Relaxed structures from a DFT study of these cases:
- a Si dangling bond (backed by one Ge, one O and one Si) with P in place of the Si near the interface of HfO2/SiO2 on Si0.5Ge0.5(001) strained to Si
- a Si dangling bond (backed by one Ge, one O and one Si) near the interface of HfO2/SiO2 on Si0.5Ge0.5(001) strained to Si

They can include metastable forms and reference structures, such as a clean host or a free molecule. Learned potentials proposed many of the starting structures, and made any amorphous part.

A periodic cell (Ge40H3Hf33O130PSi81, charge -2), relaxed in r2SCAN:
288
Lattice="10.8885 0 0 0 10.8885 0 1.0953 -0.3708 38.3968" pbc="T T T"
O 8.31 8.132 0.042
P 4.134 9.502 0.106
Si 4.056 3.842 0.17
Si 9.474 9.267 0.15
Si 1.651 1.679 0.269
Si 7.196 6.99 0.349
Si 2.029 7.091 0.272
Si 7.511 1.806 0.439
Si 9.15 3.608 0.445
Si 0.22 8.104 1.444
Si 2.905 -0.006 1.492
Ge 5.559 8.258 1.542
Si 8.501 0.038 1.577
Si 5.664 2.74 1.552
Si 3.051 5.474 1.579
Ge 0.114 2.76 1.671
Si 8.309 5.411 1.675
Si 4.275 1.355 2.898
Si 9.771 6.78 2.928
Ge 1.555 9.502 2.9
Ge 7.028 9.606 2.942
Ge 1.569 4.184 2.975
Ge 4.321 6.832 3.044
Ge 9.769 1.313 3.119
Ge 6.942 4.085 3.073
Si 5.584 0.006 4.346
Si 2.935 2.725 4.285
Si 8.4 8.158 4.28
Si 8.369 2.726 4.417
Si 0.164 5.467 4.399
Si 2.924 8.206 4.366
Ge 5.653 5.484 4.509
Ge 0.274 10.837 4.464
Ge 6.983 1.346 5.759
Ge 1.639 1.412 5.817
Ge 4.197 4.076 5.791
Si 9.721 4.085 5.798
Ge 1.565 6.825 5.76
Ge 7.087 6.883 5.84
Si 4.272 9.538 5.78
Ge 9.68 9.492 5.788
Si 2.968 -0.002 7.198
Si 8.354 0.007 7.17
Ge 5.616 2.724 7.185
Si 11.049 2.719 7.188
Si 8.403 5.433 7.204
Si 2.9 5.479 7.189
Ge 11.069 8.148 7.216
Si 5.602 8.189 7.196
Ge 4.266 1.373 8.639
Si 9.686 1.357 8.563
Ge 1.548 4.102 8.573
Ge 6.996 4.106 8.603
Si 4.263 6.807 8.575
Ge 7.012 9.537 8.585
Ge 1.571 9.554 8.598
Ge 9.692 6.8 8.655
Si 10.98 -0.037 9.95
Ge 5.672 0.019 10.045
Si 8.34 2.687 9.962
Si 2.935 2.798 9.99
Si 5.573 5.435 9.985
Si 2.946 8.165 9.963
Si 8.348 8.193 10.027
Ge 11.078 5.432 10.061
Ge 1.53 1.353 11.226
Ge 9.614 4.058 11.404
Ge 6.957 6.798 11.379
Ge 1.589 6.86 11.43
Ge 4.288 9.505 11.411
Si 9.663 9.541 11.443
Ge 7.037 1.392 11.509
Si 4.28 4.106 11.453
Si 2.904 0.071 12.64
Ge 11.03 2.624 12.698
Si 2.962 5.5 12.82
Si 8.287 5.454 12.804
Si 11.028 8.187 12.798
Si 8.33 -0.068 12.917
Si 5.596 2.74 12.876
Ge 5.654 8.16 12.909
Ge 1.533 4.065 14.01
Ge 1.592 9.603 14.043
Si 4.219 1.305 14.148
Si 9.668 6.814 14.153
Ge 9.726 1.281 14.259
Ge 6.945 4.12 14.306
Ge 4.184 6.874 14.379
Ge 7.02 9.519 14.474
Si 10.874 5.214 15.335
Si 2.621 2.502 15.365
Si 0.525 0.189 15.523
Si 8.683 2.98 15.482
Si 3.242 8.785 15.531
Si 5.026 10.427 15.502
Si 5.824 5.767 15.65
Si 8.242 7.822 15.758
O 1.542 1.404 15.932
O 9.796 4.105 15.962
O 7.029 6.781 16.089
H 0.737 5.864 16.432
O 3.094 3.286 16.717
O 8.147 2.217 16.828
H 5.264 0.021 16.896
O 11.199 10.279 16.947
O 2.479 8.671 17.017
O 5.126 5.4 17.078
O 8.942 8.044 17.246
Si 1.286 9.366 17.888
Si 7.872 2.709 18.339
Si 2.612 3.347 18.26
O 6.488 3.547 18.282
O 10.054 5.887 18.332
O 1.088 3.949 18.379
Si 5.317 4.641 18.476
Si 9.803 7.479 18.509
O 11.232 8.233 18.56
O 9.252 3.443 18.823
O 2.701 1.865 18.88
O 3.829 4.185 18.965
Si 10.529 4.465 18.968
O 1.973 10.236 19.071
O 7.479 1.473 19.278
O 5.932 5.579 19.648
Si 2.104 0.753 19.873
O 9.016 7.724 19.941
O 0.61 1.293 20.242
O 6.708 10.049 20.298
O 10.761 4.705 20.542
Si 7.574 0.523 20.568
O 9.175 0.244 20.736
Si 6.415 5.176 21.145
O 2.977 0.594 21.216
Si 10.416 1.028 21.386
O 7.863 4.517 21.39
Si 9.23 7.977 21.536
Hf 6.033 8.787 21.637
O 5.321 4.138 21.783
O 6.421 6.646 21.852
O 10.413 8.928 21.887
O 7.137 1.187 21.964
O 3.295 5.741 22.012
O 10.051 2.408 22.229
Hf 9.751 4.455 22.155
O 4.176 8.218 22.183
O 9.353 6.567 22.393
O 7.899 8.561 22.373
O 2.882 3.138 22.511
Si 3.929 4.35 22.544
O 1.583 7.677 22.481
O 11.042 0.261 22.671
Si 3.051 7.177 22.699
O 5.453 10.251 22.894
Hf 3.193 1.037 23.145
Hf 0.724 9.223 23.442
O 11.32 4.802 23.473
O 2.612 9.945 23.601
Hf 7.618 6.637 23.665
Hf 6.639 0.837 23.859
O 4.981 1.959 23.877
O 1.6 1.802 24.06
O 3.883 4.58 24.203
O 6.497 5.011 24.153
Hf 10.459 1.53 24.295
O 8.441 1.988 24.33
O 8.887 4.867 24.278
O 3.385 7.205 24.372
O 5.915 7.619 24.361
Hf 1.876 3.809 24.51
Hf 4.467 9.203 24.456
O 11.493 7.825 24.982
Hf 10.465 6.026 25.06
O 8.769 7.46 25.11
O 10.67 10.591 25.068
O 6.237 10.146 25.228
Hf 7.52 3.602 25.339
Hf 5.072 5.934 25.319
O 3.742 0.343 25.35
O 11.02 3.074 25.59
O 1.414 5.483 25.79
O 6.61 1.677 25.868
Hf 4.55 2.211 25.995
O 2.721 3.021 26.256
O 5.617 4.028 26.281
Hf 2.182 7.322 26.343
O 3.744 8.769 26.356
O 6.732 6.29 26.646
O 3.789 6.034 26.843
O 9.83 6.007 26.936
O 8.618 9.787 26.851
Hf 6.801 -0.233 27.092
Hf 8.328 7.612 27.105
Hf 10.539 10.418 27.119
O 1.479 0.78 27.185
O 8.03 3.769 27.226
O 1.306 9.124 27.193
Hf 3.06 10.489 27.213
O 9.953 1.457 27.36
Hf 0.969 2.719 27.49
O 4.749 0.902 27.663
O 6.547 8.801 27.887
Hf 6.539 4.929 28.212
O 10.005 7.967 28.339
O 1.965 6.908 28.4
O 7.305 1.144 28.519
O 10.416 3.924 28.531
Hf 8.903 2.503 28.692
O 2.258 3.813 28.661
O 4.917 3.73 28.826
Hf 3.419 5.48 28.83
O 8.058 6.184 28.872
Hf 9.989 5.868 29.067
O 5.261 6.412 29.174
O 2.792 9.731 29.187
O 10.649 10.345 29.207
Hf 0.867 8.524 29.301
Hf 5.621 1.901 29.491
O 0.958 1.881 29.68
O 7.328 3.484 29.718
Hf 5.811 8.338 29.71
O 5.445 10.49 29.965
O 3.76 1.516 30.203
O 11.091 6.953 30.441
Hf 2.394 2.983 30.527
O 9.308 1.892 30.593
O 2.932 5.136 30.719
O 7.426 8.216 30.697
Hf 3.642 10.373 30.827
Hf 10.933 0.503 30.908
O 9.573 4.67 31.072
O 4.44 8.481 31.206
O 0.954 9.371 31.216
O 5.885 2.515 31.552
Hf 7.958 3.25 31.706
O 1.986 0.869 31.919
O 1.094 3.693 31.985
Si 10.612 4.505 32.288
Si 7.751 8.416 32.264
O 3.542 3.393 32.394
O 7.11 4.938 32.393
O 9.21 7.856 32.537
Hf 11.203 7.877 32.468
O 9.916 0.109 32.602
O 2.43 7.221 32.586
O 7.498 9.964 32.635
Si 4.874 2.611 32.833
Hf 2.549 5.193 32.794
O 7.838 1.717 32.948
O 11.273 5.818 32.95
O 3.252 9.848 33.008
O 6.539 7.601 33.079
Si 8.443 0.26 33.245
O 4.301 1.127 33.2
Si 2.789 0.485 33.304
O 4.765 5.955 33.265
Hf 4.098 7.965 33.27
O 9.803 3.585 33.39
Si 6.415 5.946 33.413
O 5.477 3.326 34.171
O 11.234 8.726 34.262
O 1.962 0.781 34.622
O 2.496 5.224 34.758
O 7.231 5.844 34.821
O 8.301 0.074 34.867
Si 10.022 3.434 35.052
O 3.46 7.65 35.129
O 11.548 2.875 35.394
O 3.521 2.545 35.64
O 8.819 2.513 35.576
O 9.683 4.917 35.583
O 9.303 7.467 35.564
Si 5.149 2.8 35.701
Si 10.798 8.143 35.697
O 6.23 1.568 35.824
Si 1.998 1.945 35.764
Si 8.53 6.06 35.79
Si 2.5 6.484 35.772
Si 7.841 1.243 35.885
O 11.871 6.985 36.051
O 10.853 9.215 36.944
O 5.48 3.791 36.952
O 1.925 1.228 37.211
O 2.955 5.952 37.236
O 7.911 5.974 37.285
O 8.177 0.786 37.382
H 10.71 3.656 37.504
O 4.076 7.997 38.225
O 3.981 2.338 38.386

A periodic cell (Ge40H3Hf33O130PSi81, charge -1, net moment 1 μB), relaxed in r2SCAN:
288
Lattice="10.8885 0 0 0 10.8885 0 1.0953 -0.3708 38.3968" pbc="T T T"
O 2.874 2.711 -0.003
O 8.299 8.133 0.048
Si 9.464 9.266 0.149
P 4.12 9.5 0.101
Si 4.047 3.84 0.17
Si 1.64 1.678 0.269
Si 7.186 6.988 0.347
Si 2.016 7.087 0.27
Si 7.502 1.805 0.435
Si 9.14 3.609 0.442
Si 0.211 8.103 1.443
Si 2.896 -0.006 1.49
Si 5.657 2.737 1.55
Ge 5.547 8.256 1.537
Si 8.488 0.038 1.577
Si 3.04 5.475 1.579
Ge 0.102 2.759 1.669
Si 8.3 5.411 1.673
Si 4.267 1.353 2.899
Si 9.762 6.779 2.929
Ge 1.547 9.501 2.898
Ge 7.014 9.604 2.939
Ge 1.558 4.183 2.973
Ge 4.312 6.832 3.043
Ge 9.759 1.312 3.117
Ge 6.935 4.083 3.069
Si 5.581 0.01 4.348
Si 2.924 2.724 4.286
Si 8.387 8.158 4.28
Si 8.361 2.727 4.419
Si 0.162 5.471 4.4
Si 2.915 8.206 4.368
Ge 5.645 5.481 4.504
Ge 0.265 10.835 4.459
Ge 6.979 1.347 5.761
Ge 1.628 1.408 5.812
Ge 4.19 4.075 5.79
Si 9.718 4.086 5.796
Ge 1.56 6.826 5.762
Ge 7.077 6.878 5.834
Si 4.268 9.539 5.779
Ge 9.673 9.492 5.785
Si 2.96 0.003 7.196
Si 8.352 0.01 7.17
Ge 5.613 2.727 7.185
Si 11.05 2.722 7.187
Si 8.398 5.437 7.202
Si 2.897 5.481 7.189
Si 5.604 8.19 7.194
Ge 11.065 8.15 7.214
Ge 4.264 1.374 8.637
Si 9.688 1.358 8.563
Ge 1.548 4.103 8.572
Ge 6.993 4.107 8.602
Si 4.263 6.807 8.576
Ge 7.013 9.538 8.584
Ge 1.566 9.555 8.598
Ge 9.691 6.8 8.654
Ge 5.673 0.02 10.041
Si 10.986 -0.03 9.954
Si 8.34 2.691 9.963
Si 2.937 2.801 9.991
Si 5.579 5.441 9.987
Si 2.944 8.167 9.964
Si 8.349 8.196 10.028
Ge 11.079 5.434 10.059
Ge 1.534 1.359 11.229
Si 4.285 4.11 11.45
Ge 9.617 4.061 11.404
Ge 6.96 6.802 11.381
Ge 1.589 6.859 11.427
Ge 4.29 9.509 11.409
Si 9.669 9.542 11.443
Ge 7.036 1.392 11.504
Si 2.911 0.077 12.64
Ge 11.035 2.631 12.7
Si 2.965 5.505 12.819
Si 8.292 5.461 12.805
Si 11.038 8.189 12.798
Si 8.332 -0.06 12.915
Si 5.605 2.743 12.874
Ge 5.657 8.164 12.908
Ge 1.538 4.069 14.012
Ge 1.6 9.606 14.04
Si 4.227 1.309 14.149
Si 9.676 6.819 14.156
Ge 9.731 1.285 14.259
Ge 6.953 4.123 14.302
Ge 4.191 6.874 14.378
Ge 7.021 9.522 14.473
Si 10.881 5.219 15.339
Si 2.627 2.505 15.366
Si 0.532 0.191 15.518
Si 8.688 2.985 15.484
Si 3.249 8.786 15.528
Si 5.034 10.432 15.506
Si 5.833 5.768 15.648
Si 8.247 7.828 15.76
O 1.552 1.403 15.93
O 9.801 4.11 15.96
O 7.038 6.781 16.086
H 0.743 5.87 16.437
O 3.096 3.292 16.717
O 8.145 2.227 16.828
H 5.273 0.023 16.9
O 11.201 10.277 16.939
O 2.484 8.674 17.012
O 5.136 5.395 17.073
O 8.941 8.054 17.248
Si 1.289 9.367 17.88
Si 7.872 2.714 18.341
Si 2.611 3.358 18.258
O 6.482 3.54 18.3
O 10.05 5.896 18.333
O 1.086 3.957 18.374
Si 5.317 4.644 18.477
Si 9.803 7.488 18.509
O 11.235 8.238 18.558
O 9.249 3.452 18.826
O 2.698 1.877 18.882
O 3.826 4.197 18.966
Si 10.528 4.473 18.963
O 1.975 10.241 19.06
O 7.496 1.469 19.277
O 5.934 5.587 19.645
Si 2.094 0.757 19.86
O 9.02 7.738 19.945
O 0.598 1.291 20.231
O 6.702 10.06 20.31
O 10.764 4.711 20.539
Si 7.568 0.535 20.577
O 9.164 0.247 20.773
Si 6.414 5.185 21.141
O 2.966 0.594 21.207
Si 10.419 1.033 21.389
O 7.863 4.528 21.396
Si 9.229 7.987 21.538
Hf 6.033 8.793 21.641
O 5.321 4.146 21.78
O 6.418 6.655 21.851
O 10.407 8.942 21.901
O 7.111 1.21 21.965
O 3.293 5.753 22
Hf 9.753 4.464 22.148
O 10.058 2.415 22.236
O 4.179 8.229 22.206
O 9.354 6.576 22.394
O 7.896 8.568 22.378
O 2.881 3.144 22.507
Si 3.925 4.36 22.532
O 1.583 7.687 22.483
O 11.068 0.275 22.67
Si 3.05 7.182 22.701
O 5.436 10.27 22.901
Hf 3.182 1.035 23.123
Hf 0.724 9.229 23.448
O 11.324 4.812 23.472
O 2.615 9.952 23.611
Hf 7.62 6.638 23.662
Hf 6.62 0.849 23.857
O 4.947 1.959 23.9
O 1.617 1.81 24.065
O 3.877 4.596 24.19
O 6.503 5.011 24.15
Hf 10.466 1.537 24.292
O 8.441 1.983 24.332
O 8.892 4.868 24.278
O 3.383 7.207 24.376
O 5.916 7.619 24.368
Hf 1.877 3.824 24.504
Hf 4.472 9.198 24.453
O 11.496 7.828 24.987
Hf 10.465 6.031 25.061
O 8.769 7.457 25.113
O 10.669 10.598 25.064
O 6.25 10.151 25.22
Hf 7.533 3.607 25.339
Hf 5.075 5.928 25.316
O 3.747 0.338 25.373
O 11.03 3.076 25.588
O 1.416 5.482 25.792
O 6.614 1.676 25.869
Hf 4.57 2.202 26.031
O 2.743 3.014 26.235
O 5.621 4.016 26.266
Hf 2.19 7.319 26.34
O 3.75 8.773 26.357
O 6.736 6.278 26.649
O 3.794 6.028 26.839
O 9.828 6.001 26.937
O 8.633 9.776 26.85
Hf 6.839 -0.238 27.085
Hf 8.334 7.595 27.109
Hf 10.553 10.419 27.118
O 1.488 0.777 27.177
O 8.033 3.762 27.229
O 1.314 9.121 27.195
Hf 3.057 10.479 27.226
O 9.959 1.454 27.359
Hf 0.976 2.717 27.488
O 4.735 0.894 27.672
O 6.535 8.814 27.881
Hf 6.546 4.92 28.218
O 10.009 7.954 28.345
O 1.978 6.907 28.4
O 7.304 1.14 28.515
O 10.424 3.919 28.528
Hf 8.912 2.499 28.7
O 2.273 3.801 28.65
O 4.935 3.691 28.798
Hf 3.419 5.476 28.827
O 8.06 6.178 28.874
Hf 9.992 5.86 29.077
O 5.264 6.398 29.174
O 2.803 9.727 29.191
O 10.656 10.339 29.202
Hf 0.87 8.516 29.306
Hf 5.633 1.89 29.521
O 0.962 1.875 29.672
O 7.337 3.476 29.726
Hf 5.809 8.333 29.712
O 5.451 10.491 29.978
O 3.765 1.514 30.212
O 11.102 6.942 30.44
Hf 2.395 2.977 30.529
O 9.315 1.885 30.595
O 2.94 5.122 30.712
O 7.426 8.209 30.691
Hf 3.647 10.37 30.838
Hf 10.938 0.496 30.91
O 9.578 4.669 31.066
O 4.441 8.476 31.204
O 0.953 9.365 31.215
O 5.888 2.511 31.56
Hf 7.967 3.247 31.718
O 1.985 0.865 31.919
O 1.095 3.69 31.983
Si 10.616 4.504 32.286
Si 7.752 8.407 32.261
O 3.542 3.386 32.395
O 7.109 4.932 32.392
O 9.212 7.845 32.528
Hf 11.205 7.873 32.475
O 9.919 0.1 32.6
O 2.433 7.216 32.583
O 7.502 9.955 32.63
Si 4.872 2.606 32.839
Hf 2.553 5.189 32.796
O 7.841 1.707 32.945
O 11.275 5.815 32.951
O 3.249 9.843 33.007
O 6.538 7.594 33.073
Si 8.445 0.25 33.245
O 4.3 1.119 33.199
Si 2.786 0.48 33.308
O 4.763 5.949 33.263
Hf 4.098 7.96 33.276
O 9.798 3.583 33.382
Si 6.413 5.94 33.412
O 5.475 3.322 34.174
O 11.231 8.723 34.263
O 1.958 0.776 34.623
O 2.493 5.218 34.757
O 7.227 5.839 34.821
O 8.298 0.065 34.865
Si 10.017 3.429 35.048
O 3.458 7.643 35.13
O 11.543 2.872 35.388
O 3.517 2.539 35.64
O 8.815 2.507 35.568
O 9.679 4.913 35.578
O 9.3 7.462 35.563
Si 5.145 2.794 35.704
Si 10.793 8.139 35.699
O 6.227 1.562 35.824
Si 1.992 1.942 35.763
Si 8.527 6.055 35.788
Si 2.495 6.478 35.773
Si 7.838 1.237 35.881
O 11.868 6.982 36.051
O 10.846 9.212 36.945
O 5.474 3.786 36.955
O 1.917 1.228 37.212
O 2.95 5.945 37.236
O 7.909 5.969 37.284
O 8.175 0.782 37.378
H 10.7 3.653 37.499
O 4.058 7.997 38.228

A periodic cell (Ge40H3Hf33O130PSi81), relaxed in r2SCAN:
288
Lattice="10.8885 0 0 0 10.8885 0 1.0953 -0.3708 38.3968" pbc="T T T"
O 2.858 2.715 0.02
O 8.283 8.137 0.07
Si 9.449 9.269 0.146
P 4.102 9.5 0.099
Si 4.032 3.843 0.169
Si 1.623 1.679 0.268
Si 7.17 6.987 0.344
Si 1.996 7.085 0.264
Si 7.488 1.806 0.426
Si 9.124 3.612 0.44
Si 0.197 8.104 1.44
Si 2.881 -0.003 1.488
Si 5.647 2.737 1.546
Ge 5.529 8.255 1.532
Si 8.469 0.043 1.576
Si 3.021 5.48 1.578
Ge 0.084 2.758 1.668
Si 8.285 5.413 1.674
Si 4.255 1.352 2.9
Si 9.749 6.779 2.93
Ge 1.536 9.499 2.895
Ge 6.994 9.603 2.935
Ge 1.541 4.181 2.969
Ge 4.296 6.833 3.041
Ge 9.743 1.312 3.116
Ge 6.923 4.081 3.067
Si 2.907 2.725 4.289
Si 8.368 8.16 4.283
Si 5.577 0.016 4.354
Si 8.349 2.728 4.424
Si 0.157 5.476 4.402
Si 2.903 8.207 4.373
Ge 5.629 5.477 4.497
Ge 0.25 10.832 4.452
Ge 1.609 1.402 5.803
Ge 6.971 1.35 5.767
Ge 4.178 4.075 5.79
Si 9.713 4.09 5.794
Ge 1.552 6.828 5.767
Ge 7.059 6.869 5.825
Si 4.262 9.541 5.78
Ge 9.662 9.492 5.783
Si 2.944 0.012 7.195
Si 8.346 0.015 7.173
Ge 5.606 2.73 7.185
Si 11.052 2.724 7.186
Si 8.387 5.445 7.199
Si 2.891 5.485 7.193
Si 5.608 8.189 7.193
Ge 11.056 8.153 7.213
Ge 4.26 1.375 8.635
Si 9.69 1.357 8.567
Ge 1.547 4.103 8.575
Ge 6.989 4.108 8.601
Si 4.265 6.806 8.58
Ge 7.014 9.535 8.586
Ge 1.556 9.553 8.6
Ge 9.688 6.799 8.654
Ge 5.672 0.021 10.037
Si 10.997 -0.02 9.965
Si 8.337 2.695 9.969
Si 2.939 2.804 9.997
Si 5.589 5.449 9.994
Si 2.938 8.169 9.971
Si 8.35 8.195 10.037
Ge 11.076 5.432 10.06
Ge 1.54 1.367 11.239
Si 4.293 4.114 11.449
Ge 9.618 4.063 11.41
Ge 6.965 6.804 11.392
Ge 1.587 6.852 11.425
Ge 4.293 9.512 11.408
Si 9.68 9.54 11.446
Ge 7.032 1.388 11.498
Si 2.918 0.083 12.646
Ge 11.041 2.637 12.708
Si 2.97 5.51 12.821
Si 8.297 5.463 12.819
Si 11.053 8.187 12.803
Si 8.333 -0.051 12.915
Si 5.619 2.745 12.877
Ge 5.661 8.169 12.91
Ge 1.547 4.073 14.017
Ge 1.612 9.607 14.041
Si 4.239 1.311 14.154
Si 9.69 6.818 14.163
Ge 9.74 1.285 14.26
Ge 6.961 4.119 14.316
Ge 4.202 6.875 14.38
Ge 7.027 9.521 14.476
Si 2.636 2.509 15.372
Si 10.895 5.221 15.351
Si 0.541 0.19 15.519
Si 8.699 2.977 15.498
Si 3.262 8.788 15.533
Si 5.05 10.438 15.517
Si 5.838 5.769 15.656
Si 8.257 7.83 15.768
O 1.563 1.4 15.921
O 9.812 4.107 15.953
O 7.051 6.777 16.078
H 0.757 5.871 16.446
O 3.098 3.299 16.718
O 8.167 2.212 16.837
H 5.289 0.032 16.908
O 11.207 10.274 16.933
O 2.496 8.683 17.009
O 5.127 5.418 17.075
O 8.949 8.06 17.249
Si 1.296 9.369 17.883
Si 7.878 2.723 18.345
Si 2.615 3.363 18.264
O 6.497 3.564 18.251
O 10.054 5.899 18.326
O 1.092 3.967 18.374
Si 5.325 4.652 18.473
Si 9.81 7.49 18.514
O 11.245 8.235 18.551
O 9.257 3.458 18.823
O 2.697 1.879 18.878
O 3.838 4.195 18.964
Si 10.534 4.481 18.969
O 1.979 10.247 19.056
O 7.472 1.5 19.294
O 5.946 5.587 19.642
Si 2.093 0.763 19.862
O 9.025 7.744 19.943
O 0.597 1.295 20.228
O 6.695 10.076 20.313
O 10.768 4.723 20.541
Si 7.561 0.55 20.584
O 9.158 0.266 20.765
Si 6.417 5.193 21.144
O 2.966 0.598 21.206
Si 10.416 1.043 21.388
O 7.865 4.536 21.396
Si 9.23 7.997 21.539
Hf 6.032 8.806 21.646
O 5.321 4.155 21.779
O 6.419 6.666 21.846
O 10.407 8.953 21.895
O 7.108 1.218 21.976
O 3.293 5.763 21.994
O 10.058 2.425 22.234
Hf 9.754 4.473 22.151
O 4.179 8.238 22.209
O 9.354 6.586 22.394
O 7.896 8.58 22.377
O 2.882 3.151 22.505
Si 3.924 4.37 22.529
O 1.583 7.697 22.48
O 11.065 0.283 22.667
Si 3.048 7.19 22.699
O 5.424 10.285 22.906
Hf 3.18 1.041 23.122
Hf 0.723 9.236 23.446
O 11.325 4.822 23.471
O 2.613 9.961 23.614
Hf 7.62 6.647 23.661
Hf 6.61 0.858 23.865
O 4.936 1.968 23.913
O 1.618 1.818 24.062
O 6.505 5.02 24.148
O 3.873 4.608 24.185
Hf 10.465 1.545 24.29
O 8.439 1.99 24.336
O 8.894 4.874 24.275
O 3.382 7.215 24.375
O 5.915 7.628 24.366
Hf 1.877 3.833 24.502
Hf 4.47 9.202 24.454
O 11.496 7.834 24.986
Hf 10.465 6.038 25.063
O 8.768 7.462 25.114
O 10.667 10.606 25.062
O 6.252 10.156 25.221
Hf 7.537 3.616 25.339
Hf 5.075 5.934 25.313
O 3.747 0.344 25.381
O 11.031 3.082 25.587
O 1.415 5.487 25.794
O 6.614 1.68 25.875
Hf 4.576 2.208 26.05
O 2.749 3.016 26.228
O 5.622 4.021 26.258
Hf 2.189 7.324 26.338
O 3.749 8.78 26.357
O 6.736 6.28 26.65
O 3.794 6.033 26.837
O 9.825 6.002 26.937
O 8.636 9.776 26.851
Hf 6.851 -0.238 27.085
Hf 8.334 7.593 27.111
Hf 10.555 10.426 27.117
O 1.488 0.782 27.175
O 8.031 3.765 27.231
O 1.313 9.125 27.195
Hf 3.052 10.481 27.23
O 9.957 1.459 27.358
Hf 0.973 2.722 27.487
O 4.723 0.896 27.678
O 6.528 8.822 27.881
Hf 6.544 4.923 28.218
O 10.007 7.952 28.349
O 1.977 6.91 28.399
O 7.3 1.141 28.517
O 10.423 3.921 28.53
O 2.275 3.8 28.647
Hf 8.911 2.502 28.703
O 4.94 3.675 28.779
Hf 3.412 5.48 28.823
O 8.058 6.178 28.875
Hf 9.99 5.862 29.081
O 5.26 6.394 29.174
O 2.802 9.729 29.191
O 10.654 10.341 29.2
Hf 0.867 8.518 29.307
Hf 5.633 1.889 29.532
O 0.959 1.876 29.672
O 7.334 3.477 29.729
Hf 5.803 8.333 29.713
O 5.446 10.492 29.982
O 3.764 1.516 30.221
O 11.102 6.944 30.444
Hf 2.391 2.978 30.529
O 9.312 1.887 30.597
O 2.94 5.121 30.71
O 7.42 8.208 30.69
Hf 3.642 10.372 30.84
Hf 10.934 0.497 30.91
O 9.573 4.673 31.068
O 4.437 8.476 31.206
O 0.951 9.368 31.214
O 5.884 2.513 31.566
Hf 7.964 3.25 31.72
O 1.98 0.868 31.923
O 1.091 3.696 31.981
Si 10.612 4.509 32.287
Si 7.746 8.409 32.26
O 3.535 3.389 32.399
O 7.105 4.934 32.396
O 9.206 7.849 32.53
Hf 11.199 7.875 32.472
O 9.915 0.099 32.6
O 2.428 7.22 32.584
O 7.495 9.958 32.627
Si 4.865 2.609 32.842
Hf 2.549 5.193 32.792
O 7.839 1.711 32.95
O 11.269 5.82 32.954
O 3.246 9.847 33.01
O 6.533 7.596 33.075
Si 8.44 0.251 33.242
O 4.294 1.125 33.21
Si 2.781 0.483 33.31
O 4.756 5.952 33.265
Hf 4.094 7.963 33.275
O 9.795 3.587 33.384
Si 6.407 5.944 33.412
O 5.466 3.327 34.179
O 11.226 8.722 34.266
O 1.952 0.778 34.626
O 2.483 5.219 34.756
O 7.218 5.841 34.824
O 8.291 0.065 34.864
Si 10.011 3.431 35.047
O 3.452 7.645 35.133
O 11.535 2.875 35.397
O 8.811 2.508 35.574
O 9.671 4.912 35.584
O 9.293 7.463 35.573
O 3.51 2.54 35.654
Si 5.137 2.796 35.704
Si 10.787 8.139 35.698
O 6.22 1.567 35.831
Si 1.984 1.944 35.763
Si 8.519 6.055 35.786
Si 2.488 6.48 35.768
Si 7.831 1.238 35.874
O 11.863 6.987 36.064
O 10.831 9.213 36.949
O 5.463 3.786 36.962
O 1.905 1.229 37.215
O 2.943 5.942 37.234
O 7.9 5.969 37.286
O 8.166 0.779 37.376
H 10.693 3.66 37.504
O 4.035 8.002 38.244
